Calculated properties

a mean-field microkinetic model on optB88-vdW//rev-vdW-DF2 (worse than guessing on published processes) run on three-step CpRh(η4-C4H6)/NH₃/H₂ thermal ALD process for Rh on Rh(111), doses: 10 Pa for 2 s then 100 Pa for 10 s then 100 Pa for 10 s, with 5 s purges (remark: this model missed its lab check; the precursor already loosens a ligand as it lands; the model has no sink for the precursor's carbon, so any that stays limits growth; self-limited growth) finished: net Rh deposition per ALD cycle at 400 °C = 1.7 atoms/nm²
RPBE//r2SCAN+rVV10 run on ZrF₄ (β polymorph), (1̄11) surface, reaction Zr* + F* + SiBr4(g) → ZrBr* + SiFBr3(g) at a top Zr atom (originally bonded to 6 F), 1.80 nm² cell (remark: not checked against measurements) finished: ΔE_uptake of the ligand = -0.08 eV
RPBE ΔSCF on r2SCAN+rVV10 geometries run on gaseous chlorodimethylaluminium dimer ([AlMe2Cl]2), Al atom (bonded to 2 C and 2 Cl; one of 2 alike), isolated molecule (remark: its lab check passed, but lacked some of these elements) finished: Al 2p3/2 chemical shift referenced to the aluminum atom bonded to 3 Cl in the free AlCl₃ molecule = -2.46 eV
r2SCAN meta-GGA run on Ag-doped Σ27(115)[11̄0] STGB in fcc Cu, one solute atom per 1.00 nm² (remark: this method missed its lab check) finished: segregation energy at the most stable site, relative to a substitutional site in bulk Cu (negative = favorable segregation) = -0.49 eV
PBE0-D3(BJ)//ωB97X-D3(BJ) run on gas-phase ion-pair formation e⁻ + SnEt4 → SnEt3⁺ + C2H5⁻ + e⁻ (remark: not checked against measurements) finished: thermochemical reaction threshold ΔE(0 K) = 9.11 eV
r2SCAN meta-GGA run on monoclinic HfO2 (space group P21/c), interstitial Mo, net spin 0 μB at charge 0 and 1 μB at charge -1, in a metastable form at charge 0 (remark: this method missed its lab check) finished: acceptor ionization energy (0/−) = 3.96 eV, (0/−) charge transition level below the CBM = 0.62 eV
r2SCAN+rVV10 run on TiN (100), bare, reaction BuSH → SBu* + H* (by S-H scission, on the surface's metal atoms; BuSH = butanethiol), 1.16 nm² cell (remark: this method missed its lab check on barriers; a structure isn't fully relaxed) finished: activation barrier from the adsorbed state = 0.66 eV, ΔE_TS (vs. separated reactants) = -0.40 eV
r2SCAN meta-GGA run on TiSi2 (space group Fddd), dissolved Ge, rich limits set by the pure elements or spontaneous vacancies, ignoring other compounds (remark: this method missed its lab check) finished: Ti-rich equilibrium activation enthalpy of diffusion via V_Si, with its most stable site as the zero of energy = 2.08 eV, activation energy for Si-vacancy-mediated diffusion at equilibrium under Si-rich conditions, referenced to the most stable site = 2.87 eV
a collision-limit estimate on ωB97M-V//PBE0-D3(BJ) with Lindemann falloff run on gas-phase reaction Zn(iPr-amd)(C2H5) → Zn(iPr-amd) + C2H5, iPr-amd: N,N'-diisopropylacetamidinate (remark: not checked against measurements) finished: log10 of an upper bound on the rate constant in s⁻¹ at 300 °C, in 100 Pa of N₂ = -6.2
harmonic transition-state theory on optB88-vdW//rev-vdW-DF2 run on reaction cyclo[CH(SiI)CHCHCHCH]* → (Cp)* + SiI* on Sc/Si-terminated ScSi(010) (axes c < a < b) (remark: the same calculation in rev-vdW-DF2 missed its lab check on barriers; the program warned about an electronic state; the path may rise further; a lower path, on which other bonds change too, may exist; the barrier may be far too high, as the path may not begin at the reactant's lowest pose; only an estimate, as no saddle converged) finished: common logarithm of the rate constant of the back reaction in s⁻¹ per site, at 300 °C and unit coverages = -12.3
r2SCAN on r2SCAN+rVV10 geometries run on clean α-Al₂O₃(0001), N atom (bonded to 2 C and Zr) of intact adsorbed Zr(NMe2)4, coverage 0.73 per nm² finished: atoms-in-molecules (AIM) charge on N in the ground state = -1.24 e, Q_Bader of N (final state, incl. core-hole charge) = -1.19 e, Bader electron gain ΔN of the adsorbate in response to core ionization (overestimates the transferred charge) = 0.19
r2SCAN+rVV10 run on perovskite SrTiO₃ with 2 Gd substituting for Sr and 1 Sr vacancy per 8 formula units, lowest arrangement found, stress-free, space group Pmm2, pseudocubic axes a ≤ b ≤ c (remark: not checked against measurements; the cell is polar, so this may be a frozen ferroelectric's response; omits the quantum motion that keeps real SrTiO3 non-polar; includes local shifts around the defects) finished: polarization estimated from nominal ionic charges = 37.1 μC cm⁻²
harmonic transition-state theory on rev-vdW-DF2 run on loss of one F atom from adsorbed AlHF to the Ir(111) surface, leaving AlH* and F* (remark: this method missed its lab check on barriers; a bond is so stretched that an adsorbate may be little more than its pieces) finished: log10 k_f(200 °C) in s⁻¹ = -12.6, log10 k_f(300 °C) in s⁻¹ = -8.2, log10 k_f(400 °C) in s⁻¹ = -5.1
rev-vdW-DF2 run on B(ads) on Mo(110) predosed with Cl to 8.9 atoms per nm², 1.12 nm² cell (remark: the surface itself rearranges; the layer rearranges into a higher form than its reference, and a lower one may exist; an adsorbed atom has sunk below the surface) finished: nearest surface Mo distance from adsorbate B = 2.14 angstrom
scalar-relativistic r2SCAN run on single gas-phase pair of neutral Si and Cr atoms, lowest electronic state found, positive if the Cr end is positive finished: dipole moment at a separation of 0.15 Å = -0.75 D, dipole moment at a separation of 0.2 Å = -0.48 D, dipole moment at a separation of 0.25 Å = -1.06 D, dipole moment at a separation of 0.3 Å = 1.01 D, dipole moment at a separation of 0.35 Å = 6.54 D, dipole moment at a separation of 0.4 Å = 6.17 D
harmonic transition-state theory on r2SCAN+rVV10//rev-vdW-DF2 run on cleavage of oxygen from surface-bound HCHO, with CH₂ and O both staying adsorbed, on tetragonal MoSi₂(112) terminated by silicon (remark: the same calculation in rev-vdW-DF2 missed its lab check on barriers; the surface itself rearranges) finished: log10 k_f(200 °C) in s⁻¹ = 3.4, log10 k_f(300 °C) in s⁻¹ = 5.1, log10 k_f(400 °C) in s⁻¹ = 6.3, common logarithm of the rate constant of the back reaction in s⁻¹ per site, at 300 °C and unit coverages = -3.0, log10 of the reactive sticking probability at 300 °C = 0.0
r2SCAN+rVV10 run on a free-standing (011) film of 8 cation layers cut from polar orthorhombic (Pca21) Hf0.5Zr0.5O2, polar axis c, Hf and Zr in alternate planes, in-plane lattice relaxed, with areas as cut, bare, faces named by its polarization as cut (remark: not checked against measurements; the film left that phase as it relaxed, and what it became depends on the search; the k-mesh can miss a band edge) finished: ionisation potential at the positive polar surface = 6.86 eV, E_vac − E_VBM at the negative polar surface = 6.86 eV, electron affinity E_vac − E_C on the side with positive bound polarization charge = 2.42 eV, χ (P⁻ surface) = 2.42 eV, calculated E_g (counting any surface states) = 4.44 eV
ωB97M-V//r2SCAN+rVV10 run on Si(100)-(2×1), with one H on each dimer atom, reaction PCl3 → PCl2* + Cl* (opening one of the surface's Si-Si bonds), 1.18 nm² cell (remark: not checked against measurements) finished: reaction energy from the separated reactants to the adsorbed products, with the surface annealed = -1.11 eV
r2SCAN-D4//ωB97X-D3(BJ) run on electron-attachment-induced cleavage of vapor-phase CHBrI into neutral CBrI and the atomic hydrogen anion (remark: not checked against measurements) finished: thermochemical reaction threshold ΔE(0 K) = 3.17 eV
PBEsol with a finer k-mesh on r2SCAN+rVV10 geometries run on polar orthorhombic ZrO₂(001) thin film (space group Pca2_1) with nickel-terminated NiSi₂(001) top and bottom electrodes shorted together, 8 cation planes thick, fluorite-type NiSi2 strained to fit the film, abrupt single-domain model, polarization counted from cubic fluorite (remark: the same calculation in HSE06 missed its lab check; the electrode is strained by up to 5.8%) finished: electron barrier height for polarization directed away from the interface = 2.05 eV, φ_Bn at the interface where P points from the film into the electrode = 2.16 eV, hole injection barrier at the electrode from which the polarization points away = 1.77 eV, hole Schottky barrier height with polarization pointing toward the interface = 1.66 eV
optB88-vdW//rev-vdW-DF2 run on loss of one I atom from adsorbed SiH₃I to the Si/Ti-terminated Ti₅Si₃(0001) surface, leaving SiH₃* and I* (remark: the same calculation in rev-vdW-DF2 missed its lab check; the program warned about an electronic state; it probably has a faster way to split) finished: energy of the activated complex relative to the reactant in the gas phase = -2.37 eV
DFT-LDA run on P42/nmc tetragonal Hf₀.₅Zr₀.₅O₂ containing 9.38% aluminum and 9.38% phosphorus on the metal sites, stress-free, one quasi-random Hf13Zr13Al3P3O64 cell (remark: the same calculation in r2SCAN+rVV10 missed its lab check; the tetragonal cell is distorted, and is tetragonal only on average) finished: mean strain-clamped static permittivity, electronic plus ionic = 24.7, ε_min^S (static, smallest principal value) = 19.2, middle eigenvalue of the static dielectric tensor at fixed strain = 25.4, largest principal low-frequency dielectric constant, clamped (fixed strain) = 29.6
ωB97M-V//r2SCAN+rVV10 run on B₂H₆ adsorbed on the amorphous InGaZnO₄ surface carrying 6.9 OH per square nanometre, coverage 0.86 per nm², intact (remark: not checked against measurements; one small patch, and a learned potential made the glass; the surface is metastable, as it has a lower form; at best metastable, as a reacted form is lower in r2SCAN+rVV10) finished: adsorbate binding energy E_b (more negative = stronger binding) = -0.43 eV
HSE06 hybrid DFT run on vacancy-compensated Co-doped Pca2₁ Hf₀.₅Zr₀.₅O₂, Co on 3.12% of cation sites and vacancies on 1.56% of O sites, stress-free, one quasi-random Zr16Hf15CoO63 cell (remark: not checked against measurements) finished: a = 5.249 angstrom, b-axis lattice parameter = 5.044 angstrom, lattice constant c = 5.082 angstrom
binary-encounter-Bethe (BEB) theory on Hartree-Fock orbitals with an ωB97M-V threshold run on gaseous Sb(vinyl), name: vinylantimony (remark: not checked against measurements) finished: total electron-impact ionization cross section at 50 eV = 9.73 Å², total electron-impact ionization cross section at 70 eV = 9.72 Å², total electron-impact ionization cross section at 100 eV = 9.01 Å², total electron-impact ionization cross section at 200 eV = 6.70 Å², total electron-impact ionization cross section at 500 eV = 3.74 Å², total electron-impact ionization cross section at 1000 eV = 2.23 Å²
r2SCAN meta-GGA run on amorphous Ga-Zn oxide (Ga:Zn = 1:2), Ga atom (bonded to 4 O; 2.83 Å from the defect) at interstitial H (charge -1; as H on metal; nearest metals Zn at 1.6 Å, Zn at 1.8 Å, Ga at 2.8 Å, Ga at 2.9 Å and Ga at 3.1 Å) (remark: such values missed their lab check; a learned potential made the glass; usually not the lowest form at this charge) finished: C_Q (e²qQ/h) of ⁷¹Ga = 27.4 MHz, asymmetry parameter η of the electric field gradient tensor = 0.88
r2SCAN+rVV10 run on clean Ru(0001), reaction Si2H6 → SiH3* + SiH3* (dissociative adsorption), 1.01 nm² cell (remark: other bonds change too) finished: zero-point correction to ΔE_rxn, from the separated reactants to the product = -0.10 eV
r2SCAN meta-GGA run on Re atom inserted into amorphous Ti₄₂C₁₇N₄₁, relaxed from the largest voids, mean over sites (remark: a learned potential made the glass) finished: q_Bader(Re) at the energy minimum = 0.68 e, Bader volume of Re at its equilibrium site = 17.1 Å³, magnetic moment on Re at its relaxed site = 0.0 μB, distance from Re to its nearest neighbor at rest = 2.05 angstrom
transition-state theory on RPBE with r2SCAN+rVV10's prefactor run on a single Ta adatom on bare TaC(100) (remark: the same calculation in r2SCAN+rVV10 missed its lab check on barriers) finished: adatom hop rate per path along the easy diffusion direction at 25 °C = 82000 s⁻¹, adatom hop rate per path along the easy diffusion direction at 100 °C = 2.2e+06 s⁻¹, adatom hop rate per path along the easy diffusion direction at 250 °C = 9.7e+07 s⁻¹, adatom hop rate per path along the easy diffusion direction at 400 °C = 7.8e+08 s⁻¹
ωB97M-V/SMD//B3LYP-D4 run on OH⁻-mediated Ge–O cleavage of GeF₃-OSiH₃, a cluster model of oxidized SiGe, in aqueous solution, 3 further explicit waters, etchant at 1 mol/L, associative path (remark: this method missed its lab check; no saddle was found, so a constrained structure stands in for it) finished: ΔE_elec of TS1 (Ge–O formation, H transfer) vs. separated reactants = -25.1 kJ mol⁻¹
PBE0-D3(BJ)/SMD//B3LYP-D4 run on the aqueous cleavage of the Si-N bond of Si(NHSiH3)(NH2)2-NHSiH3 (a cluster model of silicon nitride) by OH⁻, 3 further explicit waters, etchant at 1 mol/L, associative path (remark: this method missed its lab check; ωB97M-V's Si-N barriers are far below those from measured etch rates) finished: Gibbs energy of activation at 25 °C taken as the largest increase from the reactants or any preceding minimum = 61.6 kJ mol⁻¹, log10 of the reaction rate per bond in 1/s from the Eyring equation at 25 °C with 1 M etchant = 2.0
HSE06 hybrid DFT run on monoclinic P21/c HfO₂ co-doped with Y (6.25%) and Nb (6.25%) on the cation sublattice, stress-free, one quasi-random Hf28Y2Nb2O64 cell (remark: not checked against measurements) finished: tr(ε_∞)/3 = 4.33